| Crystal | Space group | Functional | net magnetization [μ_B/atom] |
|---|---|---|---|
| monoclinic CrF6NaV | #7 | r²SCAN | 0.0 |